1. InGa₃As₂Sb₂ (space group P3m1, No. 156), (11-20) facet, 10.7 Å thick: DFT (r2SCAN) mean nearest-neighbour distance 2.527 Å, film thickness measured between the outermost atomic centers 9.692 Å, smallest interatomic separation 2.398 Å
2. Hf3Se5S, sheet: DFT-PBEsol mean nearest-neighbour distance 2.619 Å, z_max − z_min of the atomic positions 3.413 Å, lattice parameter a 6.224 Å, mean separation ⟨d⟩ between sulfur and its 3 closest neighbors 2.543 Å, mean separation ⟨d⟩ between selenium and its 3 closest neighbors 2.679 Å
3. Au3Ag (space group C2/m), (010) surface, 8.6 Å film: DFT-PBEsol mean nearest-neighbour distance 2.795 Å, film thickness measured between the outermost atomic centers 7.106 Å, smallest interatomic separation 2.770 Å
4. NaCl-type lutetium bismuthide, (001) facet, 12.3 Å thick: DFT (r2SCAN) mean nearest-neighbour distance 3.065 Å, film thickness measured between the outermost atomic centers 9.673 Å, smallest interatomic separation 3.013 Å
5. TiZrCN (space group P4/mmm, No. 123), (110) facet, 6.7 Å thick: DFT (r2SCAN) mean nearest-neighbour distance 2.157 Å, film thickness measured between the outermost atomic centers 4.632 Å, smallest interatomic separation 2.033 Å
6. CrTe (chromium monotelluride) (space group Fm-3m, No. 225), (001) facet, 8.6 Å thick: DFT-PBE mean nearest-neighbour distance 2.808 Å, film thickness measured between the outermost atomic centers 5.669 Å, smallest interatomic separation 2.782 Å
7. Mg2Si (space group Fm-3m), (110) surface, 4.5 Å film: DFT-PBEsol mean nearest-neighbour distance 2.677 Å, film thickness measured between the outermost atomic centers 2.163 Å, smallest interatomic separation 2.677 Å
8. TaTiO4 (space group Cmmm), (010) surface, 6.8 Å film: DFT-PBE mean nearest-neighbour distance 1.955 Å, film thickness measured between the outermost atomic centers 6.285 Å, smallest interatomic separation 1.916 Å